Simulation summary

Task: estimate the rev-vdW-DF2//r2SCAN+rVV10 result for the reaction O-[C4H12NSi]* + HfCpCl3 → O-Hf(C5H5)Cl2* + [C4H12NSi]Cl (HfCpCl3 = trichloro(cyclopentadienyl)hafnium) at a full inhibitor layer of bis(dimethylamino)dimethylsilane (bound by SiMe2(NMe2)2 + H* → SiC4H12N* + C2H7N; 2.1 per nm²) on amorphous SiO2 with 4.1 OH per nm² (1.45 nm² cell) (remark: not checked against measurements; one patch of a glass that a learned potential made; the slab has a lower form).
Answer: transition-state energy (relative to the separated reactants) 1.72 eV, activation barrier (from the adsorbed state) 2.44 eV, reaction energy (from the separated reactants to the adsorbed products) 1.05 eV and reaction energy (from the separated reactants to the separated products) 0.24 eV